GaLuO3 in P63cm | r²SCAN | static permittivity: 12.1
NiSb2F8 in C2/c | r2SCAN+U and HSE06 | static permittivity: 6.1
MgZnSeS in P3m1 | r²SCAN | static permittivity: 7.8
CuP4O11 in P-1 | r2SCAN and HSE06 | static permittivity: 5.3
LaSrON in R3m | r²SCAN | static permittivity: 39.1
Ba2In2O5 in Ima2 | r²SCAN | static permittivity: 14.3
H14SiC4N2F6 in P-1 | r2SCAN and r2SCAN+rVV10 | static permittivity: 4.0
Ca6S5 in C2/m | r2SCAN and r2SCAN+rVV10 | static permittivity: 12.5
MgAl2Te4 in I-42m | r2SCAN and r2SCAN+rVV10 | static permittivity: 8.6
Ge2B2O5 in P1 | r²SCAN | static permittivity: 10.1
In2Sr3F12 in P4/mbm | r²SCAN | static permittivity: 12.8
GeTaF7 in P21 | r2SCAN and r2SCAN+rVV10 | static permittivity: 13.4
K2S2 in P-62m | r2SCAN and r2SCAN+rVV10 | static permittivity: 5.2
Y15LuO24 in C2 | r²SCAN | static permittivity: 12.8
MgCd2ZnSe4 in I-4 | r2SCAN and r2SCAN+rVV10 | static permittivity: 8.8
GeVMoO6 in Pc | r2SCAN+U and HSE06 | static permittivity: 25.1
V5Tl3O14 in P31m | r²SCAN | static permittivity: 23.3
otavite (CdCO3) in R-3c | r²SCAN | static permittivity: 9.8
AuSbSe in C2/c | r2SCAN and r2SCAN+rVV10 | static permittivity: 30.7
La2BaS4 in Pnma | r2SCAN and r2SCAN+rVV10 | static permittivity: 15.8
Cs3Ba4C3O9F5 in P63mc | r²SCAN (remark: has imaginary modes) | static permittivity: 10.5
IrSnSrO6 in P-31c | r2SCAN and HSE06 | static permittivity: 13.6
Cs2MnO4 in Pnma | r2SCAN+U and HSE06 | static permittivity: 7.3
GaLa3O6 in Cmc21 | r²SCAN | static permittivity: 17.3